Simulation summary

crystal	symmetry	theory	occupation n_5p per Te atom	tellurium 5p band centre (filled states only, Fermi level at zero) [eV]
orthorhombic niobium nickel telluride NbNiTe5	No. 63	r²SCAN+rVV10	4.1	-3.13